* m-HfO2, defect pair of a silicon dopant on a hafnium site and a tungsten dopant on a hafnium site (Si_Hf–W_Hf), charge 0, spin 1, about C1 symmetry, nucleus: W with 7 O at 2.03 to 2.36 Å, part of the defect and with the most spin: DD-PBE0 on HSE06 geometries net spin on the atom (in its Voronoi cell) 1.518 electrons
* RuAl in #221, N-O pair (interstitial N and interstitial O), CsCl type structure, 108-site supercell, 4.22 Å apart, sharing 1 host neighbour, N beside 2 Al and 4 Ru, O beside 2 Al and 3 Ru: DFT-r2SCAN change in the relaxation volume on pairing 0.2 Å³, largest displacement of a host atom 0.33 Å, Bader charge of N -1.70 e, shortest N-Al distance 1.82 Å, Bader charge of O -1.43 e, shortest O-Al distance 1.81 Å
* bare rhodium (111) substrate, band of the up-and-down vibration of H bonded to three Rh (one mode per cell) at the reacting site before the step OMe* + H* → MeOH (earlier: MeOH dissociates at a bond to H), slab model with a cell area of 1.0 nm²: r²SCAN+rVV10 (remark: such values missed their lab check in r2SCAN+rVV10) harmonic wavenumber 1146 cm-1, harmonic wavenumber with D in place of H 812 cm-1
* an O vacancy with added NH near the interface of orthorhombic HfO2(100) on amorphous SiO2, 0.7 Å into the orthorhombic HfO2 from interface 1: DFT-HSE06 (remark: one site in one model; the passivant doesn't stay bonded at the defect; its depth differs with its charge; this method missed its lab check) transition level above valence band of orthorhombic HfO2 (+4/+2) 2.09 eV, transition level above valence band of orthorhombic HfO2 (+2/0) 2.40 eV
* aqueous reaction Si(NH2)F2-NHSiH3 + F⁻ + NH4⁺ (Si–N cleavage, silicon nitride cluster model), explicit solvation by 3 extra waters, 1 molar etchant in preassociated form, associative channel: ωB97M-V/SMD//B3LYP-D4 (remark: this method missed its lab check; the vibrations don't confirm a saddle) Gibbs energy of the first transition state relative to the separated reactants (Si-F forms, 25 °C) 28.0 kJ/mol
* Mg- and Mo-codoped o-ZrO2 (Pca2₁), Mg at 6.25% and Mo at 6.25% of the cation sublattice, σ = 0, single SQS configuration, Zr28Mg2Mo2O64: DFT-PBEsol (remark: not checked against measurements) lattice constant a 5.249 Å, lattice constant b 5.027 Å, lattice constant c 5.059 Å
* hydroxylated bixbyite Y2O3(111) surface with 3.1 bridging OH groups per nm², C atom (in C2H5Zn; bonded to 3 H and C) of the adsorbed product of the step O-H* + ZnEt2 → O-ZnEt* + C2H6, 0.52 nm⁻² coverage: HSE06 ΔSCF on r²SCAN+rVV10 geometries (remark: its lab check passed, but had no case like this; the product may have lower forms) core-level C 1s binding energy (from the vacuum level of the adsorbate-free surface, calibrated to one measured line) 288.95 eV
* bare Ir(111), band of the antisymmetric C-H stretch of CH3 bonded to Al and Ir (the lower in wavenumber of 2 such; one mode per cell) at the reacting site before the step Cl* + AlMe2* → AlMe2Cl (earlier: AlMe2Cl monomer dissociates at its bond to Cl), 1.0 nm² cell: r²SCAN+rVV10 mean length of the stretching bonds 1.101 Å, Cartesian force constant between the bond's two atoms (along the bond) 28.4 eV/Å²
* amorphous Ta2O5 with a surface OH density of 4.7 nm⁻², surface O atom (bonded to 2 Ta, and to Ti of the adsorbate; 2.9 Å below the adsorbate-free surface's top heavy atom) beside the adsorbed product of the step O-Ti(NMe2)3* + H2O → O-Ti(NMe2)2(OH)* + HNMe2 (earlier: Ti(NMe2)4 binds at O-H and loses NMe2 as HNMe2), 0.79 nm⁻² coverage: r²SCAN+rVV10 (remark: one small patch, and a learned potential made the glass; the surface is metastable, as it has a lower form; the product may have lower forms) shortest bond length O-Ta 2.01 Å, longest bond length O-Ta 2.06 Å, bond length O-Ti (to the adsorbate) 2.04 Å
* a-In-Ga-O (cation ratio In:Ga = 1:5), Ga atom (bonded to 4 O; 3.55 Å from the defect) at an O vacancy holding one H (charge -1; as H on metal; the missing O was bonded to 3 Ga; nearest metals Ga at 1.8 Å, Ga at 1.8 Å, Ga at 2.6 Å, Ga at 3.4 Å and Ga at 3.5 Å): DFT-r2SCAN (remark: not checked against measurements; a learned potential made the glass; metals trap two of the electrons, and in HSE06 such forms are almost never as stable as charge +1; includes a lasting rearrangement of the glass; without the cell's charged background, about 0.2 eV higher per unit of positive charge; with the core hole its sign may differ) initial-state Ga 1s binding-energy shift (relative to its element's mean in the defect-free film) 0.03 eV, initial-state Ga 1s binding-energy shift (relative to the same atom without the defect) 0.03 eV
* pristine (110) facet of InP, reaction SbH3(g) → SbH2* + H* (dissociative adsorption; SbH2 goes to the In atom and H to the P atom) at two bonded surface atoms (bare In and bare P), computational cell spanning 1.47 nm^2: transition-state theory on HSE06-D3(BJ)//r²SCAN+rVV10 (remark: r2SCAN+rVV10 missed its lab check on barriers) log10 of the rate of crossing the barrier in s⁻¹ (from the gas at 1 Torr, per free site, 400 °C) 1.2, log10 of the rate of crossing the barrier in s⁻¹ (from the gas at 1 Torr, per free site, 550 °C) 1.6, log10 of the rate of crossing the barrier in s⁻¹ (from the gas at 1 Torr, per free site, 700 °C) 1.8, log10 of the rate constant of crossing the barrier in s⁻¹ (from the adsorbed state, 400 °C) 5.5, log10 of the rate constant of crossing the barrier in s⁻¹ (from the adsorbed state, 550 °C) 6.8, log10 of the rate constant of crossing the barrier in s⁻¹ (from the adsorbed state, 700 °C) 7.8
* wurtzite GaN in #186, defect pair of a manganese dopant on a gallium site and a fluorine interstitial defect (Mn_Ga–F_i), charge +2, spin 1/2, about Cs symmetry, nucleus: Mn with 4 N at 1.56 to 1.90 Å, part of the defect and with the most spin: r²SCAN on HSE06 geometries (remark: not checked against measurements; may be spin-contaminated) quadrupole coupling eQVzz/h of ⁵⁵Mn -33.2 MHz
* IrO2 in #136, vacancy-assisted gold migration, on the Ir sublattice, in a pair with one Ir vacancy: RPBE on r²SCAN geometries (remark: not checked against measurements; a structure wasn't relaxed in its final electronic state; activation energies built on it missed their lab check) migration barrier (within the (001) plane) 3.87 eV, upper bound on the migration barrier (in all three dimensions) 4.14 eV, top of the highest hop in which the guest moves (above the lowest guest-vacancy pair) 3.24 eV
* 2H-WSe2, nitrogen dopant on a selenium site (N_Se), 2H polytype, at the measured lattice, charge -1, C3v symmetry, local vibrational mode: the 2nd highest of 3, mainly a stretch of W-N, degenerate: DFT-r2SCAN isotope shift of the harmonic wavenumber (¹⁵N in place of ¹⁴N at the defect's N) -18.6 cm-1
* fragmentation of surface-bound Zn(C2H5)2 into surface-bound Zn(C2H5) and C2H5 on the (0001) face of ruthenium initially covered by 4.9 C2H5/nm², periodic surface cell of 1.02 square nanometres: harmonic transition-state theory on optB88-vdW//rev-vdW-DF2 (remark: the same calculation in rev-vdW-DF2 missed its lab check on clean surfaces' barriers; the layer has a lower arrangement that the search missed; the search may have missed a lower arrangement of the layer; no saddle, as the path falls straight to the products; may be too fast, as any rise to the separated fragments isn't counted) log10 of the reaction probability per collision from the gas (300 °C, if the layer doesn't block it) 0.0
* Ta(CH3)(NH3)Cl2(ads) → Ta(CH3)Cl2(ads) + NH3(ads) on ε-TaN(10-11) (N termination): rev-vdW-DF2 (remark: this method missed its lab check; no saddle was found on the path) energy of the proposed path's top above the adsorbed reactant 0.52 eV
* Ni2Al3 in P-3m1, In migration by the vacancy mechanism, on Al's site, paired with a vacancy of Al: optB86b-vdW on r²SCAN geometries (remark: not checked against measurements; an upper bound; activation energies built on it missed their lab check) migration barrier (within the (001) plane) 1.06 eV, upper bound on the migration barrier (in all three dimensions) 1.51 eV, top of the highest hop in which the guest moves (above the lowest guest-vacancy pair) 0.56 eV
* Zn2SnO4 (P4122):Mo_Zn 12.5%, 3.1×10²¹ cm⁻³, periodically repeated neutral dopants, site with 6 O neighbors, r2SCAN lattice constants of the pristine host, no SOC: HSE06 on r²SCAN geometries (remark: not checked against measurements) Fermi level above the conduction band edge (undoped host with as many electrons in jellium) 2.056 eV
* H-covered Ge(100)-(2×1) at 1 ML (one H per dimer atom), reaction Ge-H* + MgCp2 → Ge-Mg(C5H5)* + CpH (ligand exchange on a hydrogen-ended surface), 1.28 nm² simulation cell: HSE06-D3(BJ)//r²SCAN+rVV10 (remark: not checked against measurements) adsorption energy before reaction (negative if bound) -0.61 eV, reaction energy (from the separated reactants to the separated products) 0.20 eV, reaction energy (from the separated reactants to the adsorbed products, before desorption) -0.34 eV, desorption energy of the gaseous product 0.54 eV
* the aqueous cleavage of the Si-Ge bond of Si(GeH3)(OH)2-GeH3 (a cluster model of SiGe) by HF2⁻, 6 further explicit waters, etchant at 1 mol/L, associative path: ωB97M-V/SMD//B3LYP-D4 (remark: this method missed its lab check) Gibbs energy of the product complex relative to the separated reactants (25 °C) -82.0 kJ/mol
* m-ZrO2, defect pair of an aluminum dopant on a zirconium site and a nitrogen dopant on an oxygen site (Al_Zr–N_O), charge +3, at a 3-fold site of O, C1 symmetry, atom: the defect's Al, with 4 O and 1 N as neighbours: DFT-r2SCAN single-atom (Einstein) wavenumber (stiffest axis, with all other atoms held) 541 cm-1, single-atom (Einstein) wavenumber (middle axis, with all other atoms held) 458 cm-1, single-atom (Einstein) wavenumber (softest axis, with all other atoms held) 400 cm-1
* zinc-blende AlP in F-43m, interstitial Ag, with the pure elements as reservoirs: r²SCAN with HSE06 band edges (remark: a lower state may be missing; not checked against measurements) formation energy with Fermi level in mid gap 1.98 eV, most stable charge with Fermi level in mid gap 1 e
* substitutional Co on Ti sites at the (131) twin boundary of C54-TiSi2, substituting on the most open Ti site, one solute atom per 0.73 nm², with a the shortest axis and c the longest: DFT-r2SCAN (remark: not checked against measurements) segregation energy from a substitutional site in bulk TiSi2 (negative if bound) -0.66 eV
* β-SiC, tungsten dopant on a silicon site (W_Si), neutral charge state, spin moment 2 μB, defect density 1×10²⁰ cm⁻³, within the RTA at 300 K: r²SCAN + T-matrix and Boltzmann transport (remark: this method missed its lab check; leaves out scattering by the defect's spin or reorientation) phonon frequency (below which 50% of the heat is carried) 6.2 THz, phonon mean free path (below which 50% of the heat is carried) 110 nm
* rutile SnO2 in P42/mnm, Nb on Sn's site next to Zn on Sn's site, in its lowest form at each charge: DFT-HSE06 (remark: not checked against measurements) change in formation energy at a hydrostatic volume change of -1.5% (charge -1, Fermi level at the valence band top) -5 meV, change in formation energy at a hydrostatic volume change of +1.5% (charge -1, Fermi level at the valence band top) -3 meV, change in formation energy at -2% biaxial strain in the (001) plane (charge -1, Fermi level at the valence band top) 36 meV, change in formation energy at +2% biaxial strain in the (001) plane (charge -1, Fermi level at the valence band top) -63 meV, change in formation energy at -1% strain under uniaxial stress along [100] in the most favourable orientation (charge -1, Fermi level at the valence band top) 7 meV, change in formation energy at +1% strain under uniaxial stress along [100] in the most favourable orientation (charge -1, Fermi level at the valence band top) -3 meV
* Ta5N6 in #193, carbon interstitial defect (C_i), C pushes one N aside and takes its lattice position, CH4/H2 atmosphere at 1 bar of each gas, barring compound formation: DFT-r2SCAN (remark: not checked against measurements; the real crystal is probably full of vacancies, unlike this ideal one) log10 of the solubility in C atoms per host atom (100 °C) -59.5, log10 of the solubility in C atoms per host atom (400 °C) -30.9, log10 of the solubility in C atoms per host atom (800 °C) -17.4
* Mn diffusion along the Σ11 (332)[1-10] symmetric tilt grain boundary in fcc Cu: RPBE (remark: the same calculation in r2SCAN missed its lab check) migration barrier of the pair of substitutional Mn and a vacancy on Cu sites (along [1-10]) 0.79 eV, migration barrier of the pair of substitutional Mn and a vacancy on Cu sites (along [11-3]) 1.24 eV, migration barrier of the Mn interstitial or interstitialcy (along [1-10]) 0.80 eV
* N_O point defect close to the interface of amorphous SiO2 on amorphous InGaZnO4, distance to interface 1 = 1.3 Å, in a-InGaZnO4, nearest neighbors 1 × Ga, 2 × In: TASK (remark: one site in one model; not converged with the cell's size; the same calculation in HSE06 missed its lab check) effective correlation energy U (charge 0) 1.18 eV
* decomposition of CH3N* to CH3* and N* on the Sc/Si-terminated (010) surface of ScSi indexed with c < a < b: harmonic transition-state theory on r²SCAN+rVV10//rev-vdW-DF2 (remark: the same calculation in rev-vdW-DF2 missed its lab check on barriers) log10 of the forward rate constant in s⁻¹ (200 °C) -2.8, log10 of the forward rate constant in s⁻¹ (300 °C) 0.1, log10 of the forward rate constant in s⁻¹ (400 °C) 2.2, log10 of the backward rate constant in s⁻¹ (300 °C, per site at unit coverages) -5.8
* GeAsSe in #52, ruthenium interstitial defect (Ru_i), μi = μi(pure element) for every species: DFT-HSE06 (remark: a lower state may be missing; a hybrid suits this metal reservoir poorly; not checked against measurements) formation energy with Fermi level at valence band top (charge +2) 0.03 eV
* CoSi2 in #225, B trapped at a vacancy of Si, B coordination: 4 Co + 3 Si: r²SCAN+rVV10 on rescaled r²SCAN geometries (remark: not checked against measurements; the lowest interstitial has a host atom off its site, which may take a high barrier to reach; in the undisturbed crystal it would dissolve less, bind to vacancies much more strongly and perhaps move faster) binding energy of interstitial B to the vacancy (positive if they attract, without zero-point energy) 1.31 eV, binding energy of interstitial B to the vacancy (positive if they attract, with zero-point energy from r2SCAN) 1.30 eV
* the reaction Hf(cyclo[C(CH2)CHCHCHCH])(MeCp)* → Hf(MeCp)* + cyclo[C(CH2)CHCHCHCH]* on Si-terminated HfSi(210) (axes b < c < a): rev-vdW-DF2 Hf-C distance in the transition state (breaking bond) 3.75 Å, magnitude of the transition state's imaginary frequency (rigid slab) 41 cm-1, net Bader charge on the adsorbate in the transition state -0.41 e, zero-point correction to the forward barrier -0.02 eV